DFT-r2SCAN predicts that Mo$_{2}$Ti$_{2}$C$_{3}$ (C2/m, #12) has a mean interband ε2 from 800 to 2500 nm of 34.